Computed values

ordered In0.5Ga0.5As0.5Sb0.5 [#25]; PET-OMAD-S (machine-learned potential); volume 28.4 Å³/atom
MoGeSi [I4mm], +2% biaxial strain in the (001) plane, other dimensions held; PBE (remark: doubtful); density of states within about 0.2 eV of the Fermi level 0.133 states/eV per atom
ordered MnSe0.5Te0.5 [#187], -2.4% (0001) biaxial strain; PBEsol; largest spin moment on one atom 3.907 μB
LaBi2FeO6 [#146], at p = 20 GPa; WC; magnetic moment 0.50 μB/atom
ordered Cd0.5Hg0.5S [#156], ε_[0001] = +1%, uniaxial; PBEsol; energy relative to the unstrained cell 0.461 meV/atom; uniaxial stress, positive in tension 0.665 GPa
InGa2As3 [#156]; PET-OMAD-S (machine-learned potential); formation energy -0.25 eV/atom
Li2LaBiS4 [#12]; PBEsol; mean distance from the La site to its 6 nearest neighbours 2.851 Å
LiZr2NiIn [Cmmm], -0.5% biaxial strain in the (001) plane; PBE; lattice constant a 10.08 Å; lattice constant b 10.38 Å; lattice constant c 3.524 Å; density 6.542 g/cm³; mean distance to the nearest neighbour 2.637 Å; shortest distance from Zr to its first shell of neighbours 2.558 Å
InGaAlN3 [#156], +1.5% (0001) biaxial strain; PBEsol; electron effective mass 0.14 m_e
ZnSiN2 [P-6m2]; PBE+D3(BJ) (remark: without LO-TO splitting); highest zone-center phonon 720 cm-1
HfTiO4 [Cm], +3% biaxial strain in the (010) plane; PW91; computed smallest direct gap 3.176 eV
ordered Zn0.5Cd0.5Sc2Se4 [#5]; PBEsol (remark: doubtful); hole mass (harmonic mean over directions) 2.619 m_e
ordered W0.25Mo0.75S1.75Te0.25 [#156], ε_biax = +2% in the (0001) plane, all other strains zero; GFN1-xTB (tight binding); energy relative to the unstrained cell 8.552 meV/atom; mean in-plane stress, positive in tension 3.694 GPa
ordered Hg0.5Cd0.5Se [#156]; RPBE; computed band gap 0.00 eV
SnZn3Ti4O12 [Im-3]; MACE-MPA-0 (machine-learned potential); volume 10.8 Å³/atom
CrGa2O4 [#227]; PBE (remark: not the ground state); magnetic moment 0.00 μB/atom
BaFe2HfO6 [#123]; CHGNet 0.3.0 (machine-learned potential); volume 11.9 Å³/atom
2H-silicon, +3.6% (0001) biaxial strain; SevenNet-0 (machine-learned potential); energy relative to the unstrained cell 27.74 meV/atom; mean in-plane stress, positive in tension 5.646 GPa
Cr2Tl [#139], ε_[001] = +1%, uniaxial; PBE; volume 15.4 Å³/atom
Mg2Zn5O7 [#8]; rigid-ion Morse (force field) (remark: without LO-TO splitting); highest zone-center phonon 662 cm-1
wurtzite-derived beta-copper gallium oxide, -1.5% (100) biaxial strain; PET-OMat-S (machine-learned potential); energy relative to the unstrained cell 2.861 meV/atom; mean in-plane stress, positive in tension -2.492 GPa
PbGeO3 (lead metagermanate) [#8], ε_[100] = -1%, uniaxial; PET-OMAD-S (machine-learned potential); energy relative to the unstrained cell 0.180 meV/atom; uniaxial stress, positive in tension -0.375 GPa
NbSn3S8, sheet, +1% biaxial strain in its plane; PBE; mean distance to the nearest neighbour 2.548 Å; height between the outermost atoms 2.945 Å; shortest distance from Nb to its first shell of neighbours 2.505 Å; longest distance from Nb to its first shell of neighbours 2.505 Å
NbCo [Pm-3m]; SCAN; density of states within about 0.2 eV of the Fermi level 0.376 states/eV per atom; mean Fermi velocity 5.453 10⁵ m/s; spin polarisation near the Fermi level 21.20 %; largest spin moment on one atom 1.635 μB
ordered ZnS0.8Te0.2 [#119], -1.5% (001) biaxial strain; SevenNet-l3i5 (machine-learned potential); energy relative to the unstrained cell 2.162 meV/atom; mean in-plane stress, positive in tension -1.068 GPa
ordered Hf0.5Zr0.5O2 [#65]; HSE06; computed smallest direct gap 5.219 eV
HfReS2Se2 [#187]; r2SCAN; density of states within about 0.2 eV of the Fermi level 0.391 states/eV per atom
La3Ti2N3O4 [#119]; PBEsol0; computed band gap 2.92 eV
ordered BaFe2S1.5Se1.5 [#38], +1.5% [010]/[001] shear strain; optB88-vdW (remark: doubtful); density of states within about 0.4 eV of the Fermi level 0.662 states/eV per atom
Hf3VCN3 [#107], at the lattice parameters of Hf3ZrCN3; LDA; computed band gap 0.00 eV
Ta2Nb3C5 [R-3m], -0.5% biaxial strain in the (0001) plane; PBE; volume 11.2 Å³/atom
ScAgGe [P-62m]; LDA; density of states within about 0.2 eV of the Fermi level 0.190 states/eV per atom